Formula; Symmetry; Case; Functional; Lattice parameter a [angstrom]; avg. dopant–NN distance (8 neighbors) [angstrom]; Change in average atomic volume [%]
Heusler Co2MnGa; Fm-3m; Re substituting for Mn, 12.5% Re; r²SCAN; 5.703; 2.444; 1.397